Ag(001) on CaO(001) / r²SCAN+rVV10 with HSE06 band edges / n-type SBH: 2.95 eV
CoSi(111) [P213]/K3Bi(0001) [P63/mmc] contact / r²SCAN+rVV10 with HSE06 band edges (remark: this method failed a lab check: a barrier's change between two metals on one substrate) / n-type SBH: -0.647 eV / p-type SBH: 0.817 eV
Nb5Se4(100) [I4/m]/CuGaS2(103) [I-42d] contact / r²SCAN+rVV10 with HSE06 band edges (remark: this method failed a lab check: a barrier's change between two metals on one substrate) / n-type SBH: 1.16 eV / p-type SBH: 1.02 eV
Nb4N5(001) [I4/m]/GeTe(100) [Fm-3m] contact / r²SCAN+rVV10 with HSE06 band edges (remark: this method failed a lab check: a barrier's change between two metals on one substrate) / n-type SBH: -0.0162 eV / p-type SBH: 0.298 eV
Al(111) [Fm-3m]/Gd2Sn2O7(110) [Fd-3m] contact / r²SCAN+rVV10 with HSE06 band edges (remark: this method failed a lab check: a barrier's change between two metals on one substrate; 4f levels left out) / n-type SBH: 2.15 eV / p-type SBH: 2.40 eV
Pm-3m TiTc(110) on F-43m AlSb(110) / r²SCAN+rVV10 with HSE06 band edges (remark: this method failed a lab check: a barrier's change between two metals on one substrate) / n-type SBH: 0.922 eV / p-type SBH: 0.633 eV
amorphous InYO3 on 4H-SiC / r²SCAN with hybrid band edges (remark: a learned potential made the glass; this method failed a lab check: barrier for electrons) / conduction-band offset ΔEc (barrier for electrons): -1.08 eV
TiAl3(112) [I4/mmm]/BeO(10-10) [P63mc] contact / r²SCAN+rVV10 with HSE06 band edges (remark: this method failed a lab check: a barrier's change between two metals on one substrate) / n-type SBH: 4.71 eV / p-type SBH: 4.88 eV
TaC(100) [Fm-3m]/Sb2S3(100) [Pnma] contact / r²SCAN+rVV10 with HSE06 band edges (remark: this method failed a lab check: a barrier's change between two metals on one substrate) / n-type SBH: 0.226 eV / p-type SBH: 1.56 eV
Cmcm HfGe2(010) on I4/mmm Sr2TiO4(001) / r²SCAN+rVV10 with HSE06 band edges (remark: this method failed a lab check: a barrier's change between two metals on one substrate) / n-type SBH: -0.143 eV / p-type SBH: 3.68 eV
Pd(001) on LiNbO3(11−20) (lithium niobate structure) / r²SCAN+rVV10 with HSE06 band edges / n-type SBH: 1.41 eV
Sb2Te3 monolayer supported on CoSi2(110) / r²SCAN+rVV10 with HSE06 band edges (remark: the sheet didn't stay whole; this method failed a lab check: a barrier's change between two contacts, against spectra) / n-type SBH: -0.0446 eV / p-type SBH: 0.779 eV